DFT results

When Os in solid solution in Ta$_2$N in P$\bar{3}$1m, No. 162 (chemical potentials bounded by the elemental phases or spontaneous vacancy formation, competing compounds not considered) is calculated with PBEsol on r²SCAN geometries (remark: the same calculation in r2SCAN missed its lab check), the activation energy for Ta-vacancy-mediated diffusion at equilibrium under Ta-rich conditions, referenced to the most stable site is 5.71 eV and the activation energy for Ta-vacancy-mediated diffusion at equilibrium under N-rich conditions, referenced to the most stable site is 4.12 eV.